Calculated properties

rhodium adatom on the Al termination of CsCl-type RhAl(210), ideal cut, lowest-energy termination
functional: PBEsol + transition-state theory with r2SCAN vibrations
remark: the same calculation in r2SCAN missed its lab check on pure metals' adatoms
log10 of the defect's own diffusion coefficient in cm²/s at 300 °C (along [001]): -15.1
log10 of the surface mass-transport diffusivity δD in cm³/s at 100 °C (along [001], stoichiometric crystal): -38.5
log10 of the surface mass-transport diffusivity δD in cm³/s at 300 °C (along [001], stoichiometric crystal): -28.3
log10 of the surface mass-transport diffusivity δD in cm³/s at 400 °C (along [001], stoichiometric crystal): -25.4

atomic Si adsorbed on the Pd/Si-terminated (0001) facet of Pd2Si (structure type Fe2P), ideal cut, lowest-energy termination
functional: r2SCAN + transition-state theory with r2SCAN vibrations
remark: this method missed its lab check on pure metals' adatoms; the vibrations may not be converged with the k-points; the crystal distorts easily, so it may depend on the cell; may be far off, as the crystal is nearly unstable
log10 of the defect's own diffusion coefficient in cm²/s at 300 °C: -10.3
log10 of the surface mass-transport diffusivity δD in cm³/s at 100 °C (stoichiometric crystal): -32.0
log10 of the surface mass-transport diffusivity δD in cm³/s at 300 °C (stoichiometric crystal): -24.1
log10 of the surface mass-transport diffusivity δD in cm³/s at 400 °C (stoichiometric crystal): -22.0

V_Si on the Si–Zr-terminated C49 ZrSi2(001) surface, ideal cut
functional: r2SCAN + transition-state theory with r2SCAN vibrations
remark: this method missed its lab check on pure metals' adatoms; a lower path may exist; this ideal face wouldn't be stable in equilibrium
log10 of the defect's own diffusion coefficient in cm²/s at 300 °C (across [100]): -22.8
log10 of the surface mass-transport diffusivity δD in cm³/s at 100 °C (across [100], stoichiometric crystal): -54.8
log10 of the surface mass-transport diffusivity δD in cm³/s at 300 °C (across [100], stoichiometric crystal): -38.7
log10 of the surface mass-transport diffusivity δD in cm³/s at 400 °C (across [100], stoichiometric crystal): -34.2

NbSi2 (space group P6222, no. 180), Si monovacancy (VSi)
functional: RPBE + transition-state theory with r2SCAN vibrations
remark: the same calculation in r2SCAN missed its lab check on diffusion in compounds
log10 of the defect's own diffusion coefficient in cm²/s at 300 °C (in the basal plane): -6.7

RhSi (space group P213, no. 198), complex of one Rh atom on an Si site and one Si vacancy
functional: r2SCAN + transition-state theory with r2SCAN vibrations
remark: this method missed its lab check on diffusion in compounds
log10 of the defect's own diffusion coefficient in cm²/s at 300 °C: -11.3

atomic Zr adsorbed on the Si/Zr-terminated (001) facet of ZrSi (structure type CrB), ideal cut
functional: PBEsol + transition-state theory with r2SCAN vibrations
remark: the same calculation in r2SCAN missed its lab check on pure metals' adatoms; its lowest form is Zr on Si's site plus Si adatom; this ideal face wouldn't be stable in equilibrium
log10 of the defect's own diffusion coefficient in cm²/s at 300 °C (across [100]): -21.7
log10 of the surface mass-transport diffusivity δD in cm³/s at 100 °C (across [100], stoichiometric crystal): -61.3
log10 of the surface mass-transport diffusivity δD in cm³/s at 300 °C (across [100], stoichiometric crystal): -42.5
log10 of the surface mass-transport diffusivity δD in cm³/s at 400 °C (across [100], stoichiometric crystal): -37.2

the Al vacancy on Al-terminated D019 Al3Y(10-11), ideal cut, lowest-energy termination
functional: PBEsol + transition-state theory with r2SCAN vibrations
remark: the same calculation in r2SCAN missed its lab check on pure metals' adatoms; this ideal face wouldn't be stable in equilibrium
log10 of the defect's own diffusion coefficient in cm²/s at 300 °C (along [010]): -14.2
log10 of the surface mass-transport diffusivity δD in cm³/s at 100 °C (along [010], stoichiometric crystal): -31.8
log10 of the surface mass-transport diffusivity δD in cm³/s at 300 °C (along [010], stoichiometric crystal): -23.5
log10 of the surface mass-transport diffusivity δD in cm³/s at 400 °C (along [010], stoichiometric crystal): -21.2

Co vacancy on Si-terminated fluorite CoSi2(111), ideal cut, lowest-energy termination
functional: RPBE + transition-state theory with r2SCAN vibrations
remark: the same calculation in r2SCAN missed its lab check on pure metals' adatoms; the vibrations may not be converged with the k-points; the saddle point is unconfirmed; the vibrations' electronic state is unsure; this ideal face wouldn't be stable in equilibrium
log10 of the defect's own diffusion coefficient in cm²/s at 300 °C: -13.3

single Si vacancy at the mixed Ni/Si-terminated NiSi(010) surface (MnP type), ideal cut
functional: r2SCAN + transition-state theory with r2SCAN vibrations
remark: this method missed its lab check on pure metals' adatoms; its lowest form is 2 × Si vacancy plus Si on Ni's site plus Ni adatom; a lower form of the defect may exist; this ideal face wouldn't be stable in equilibrium
log10 of the defect's own diffusion coefficient in cm²/s at 300 °C (across [100]): -10.6
log10 of the surface mass-transport diffusivity δD in cm³/s at 100 °C (across [100], stoichiometric crystal): -33.9
log10 of the surface mass-transport diffusivity δD in cm³/s at 300 °C (across [100], stoichiometric crystal): -25.2
log10 of the surface mass-transport diffusivity δD in cm³/s at 400 °C (across [100], stoichiometric crystal): -22.7

the Al adatom on Al/Sc-terminated L12 Al3Sc(211), ideal cut, lowest-energy termination
functional: PBEsol + transition-state theory with r2SCAN vibrations
remark: the same calculation in r2SCAN missed its lab check on pure metals' adatoms
log10 of the defect's own diffusion coefficient in cm²/s at 300 °C (across [01-1]): -12.1
log10 of the surface mass-transport diffusivity δD in cm³/s at 100 °C (across [01-1], stoichiometric crystal): -30.1
log10 of the surface mass-transport diffusivity δD in cm³/s at 300 °C (across [01-1], stoichiometric crystal): -22.6
log10 of the surface mass-transport diffusivity δD in cm³/s at 400 °C (across [01-1], stoichiometric crystal): -20.5

Al3Hf (space group I4/mmm), interstitial Al, D022 structure
functional: r2SCAN + transition-state theory with r2SCAN vibrations
remark: this method missed its lab check on diffusion in compounds
log10 of the defect's own diffusion coefficient in cm²/s at 300 °C (in the basal plane): -12.3

HfSi2 (space group Cmcm, no. 63), complex of one Hf atom on an Si site and one Si vacancy
functional: RPBE + transition-state theory with r2SCAN vibrations
remark: the same calculation in r2SCAN missed its lab check on diffusion in compounds
log10 of the defect's own diffusion coefficient in cm²/s at 300 °C (along b): -19.9

HfAl (space group Cmcm, no. 63), complex of one Hf atom on an Al site and one Al vacancy
functional: PBEsol + transition-state theory with r2SCAN vibrations
remark: the same calculation in r2SCAN missed its lab check on diffusion in compounds
log10 of the defect's own diffusion coefficient in cm²/s at 300 °C (along a): -13.6

Pd2Al3 (space group P-3m1, no. 164), interstitial Pd (Pd_i)
functional: RPBE + transition-state theory with r2SCAN vibrations
remark: the same calculation in r2SCAN missed its lab check on diffusion in compounds; a lower path may exist
log10 of the defect's own diffusion coefficient in cm²/s at 300 °C (along c): -35.1

atomic Si adsorbed on the Hf/Si-terminated (101) facet of Hf2Si (structure type CuAl2), ideal cut, lowest-energy termination
functional: PBEsol + transition-state theory with r2SCAN vibrations
remark: the same calculation in r2SCAN missed its lab check on pure metals' adatoms; this ideal face wouldn't be stable in equilibrium
log10 of the defect's own diffusion coefficient in cm²/s at 300 °C (across [-1-11]): -25.1

Si adatom on the Si-terminated (110) surface of I4/mmm Pt2Si, ideal cut, lowest-energy termination
functional: PBEsol + transition-state theory with r2SCAN vibrations
remark: the same calculation in r2SCAN missed its lab check on pure metals' adatoms; the barrier is too low for transition-state theory
log10 of the defect's own diffusion coefficient in cm²/s at 300 °C (along [-110]): -5.4
log10 of the surface mass-transport diffusivity δD in cm³/s at 100 °C (along [-110], stoichiometric crystal): -35.5
log10 of the surface mass-transport diffusivity δD in cm³/s at 300 °C (along [-110], stoichiometric crystal): -26.8
log10 of the surface mass-transport diffusivity δD in cm³/s at 400 °C (along [-110], stoichiometric crystal): -24.4

Ni adatom on Ni/Si-terminated fluorite NiSi2(331), ideal cut, lowest-energy termination
functional: r2SCAN + transition-state theory with r2SCAN vibrations
remark: this method missed its lab check on pure metals' adatoms; a lower path may exist; this ideal face wouldn't be stable in equilibrium
log10 of the defect's own diffusion coefficient in cm²/s at 300 °C (across [-110]): -22.2

Al4Ca (space group I4/mmm), Ca on Al's site paired with one Al vacancy
functional: RPBE + transition-state theory with r2SCAN vibrations
remark: the same calculation in r2SCAN missed its lab check on diffusion in compounds
log10 of the defect's own diffusion coefficient in cm²/s at 300 °C (in the basal plane): -13.0

adsorbed Ta atom on the Si termination of C40 TaSi2(10-11), top atoms shifted to the lowest form found in the cut's own cell
functional: r2SCAN + transition-state theory with r2SCAN vibrations
remark: this method missed its lab check on pure metals' adatoms; its lowest form is Ta on Si's site plus Si adatom; a lower path may exist
log10 of the defect's own diffusion coefficient in cm²/s at 300 °C (across [010]): -16.2
log10 of the surface mass-transport diffusivity δD in cm³/s at 100 °C (across [010], stoichiometric crystal): -51.8
log10 of the surface mass-transport diffusivity δD in cm³/s at 300 °C (across [010], stoichiometric crystal): -36.8
log10 of the surface mass-transport diffusivity δD in cm³/s at 400 °C (across [010], stoichiometric crystal): -32.7

atomic Al adsorbed on the Al-terminated (101) surface of Al3Ta (Strukturbericht D0_22), ideal cut, lowest-energy termination
functional: PBEsol + transition-state theory with r2SCAN vibrations
remark: the same calculation in r2SCAN missed its lab check on pure metals' adatoms; this ideal face wouldn't be stable in equilibrium
log10 of the defect's own diffusion coefficient in cm²/s at 300 °C (across [010]): -11.6

IrSi (space group Pnma, no. 62), interstitial Si (Si_i)
functional: r2SCAN + transition-state theory with r2SCAN vibrations
remark: this method missed its lab check on diffusion in compounds; the perfect crystal would probably distort at 0 K; a lower path may exist; the crystal distorts easily, so it may depend on the cell
log10 of the defect's own diffusion coefficient in cm²/s at 300 °C (along a): -11.6

Ti adatom on Al-terminated Cmmm Al2Ti(001), ideal cut, lowest-energy termination, with the a axis shorter than b
functional: PBEsol + transition-state theory with r2SCAN vibrations
remark: the same calculation in r2SCAN missed its lab check on pure metals' adatoms; its lowest form is Ti on Al's site plus Al adatom; this ideal face wouldn't be stable in equilibrium
log10 of the defect's own diffusion coefficient in cm²/s at 300 °C (across [100]): -17.4
log10 of the surface mass-transport diffusivity δD in cm³/s at 100 °C (across [100], stoichiometric crystal): -47.7
log10 of the surface mass-transport diffusivity δD in cm³/s at 300 °C (across [100], stoichiometric crystal): -34.0
log10 of the surface mass-transport diffusivity δD in cm³/s at 400 °C (across [100], stoichiometric crystal): -30.2

Al3Zr (space group I4/mmm, no. 139), complex of one Zr atom on an Al site and one Al vacancy, D023 structure
functional: PBEsol + transition-state theory with r2SCAN vibrations
remark: the same calculation in r2SCAN missed its lab check on diffusion in compounds
log10 of the defect's own diffusion coefficient in cm²/s at 300 °C (in the basal plane): -13.4

CaSi (space group Cmcm, no. 63), Si monovacancy (VSi)
functional: PBEsol + transition-state theory with r2SCAN vibrations
remark: the same calculation in r2SCAN missed its lab check on diffusion in compounds; a lower path may exist
log10 of the defect's own diffusion coefficient in cm²/s at 300 °C (along b): -29.5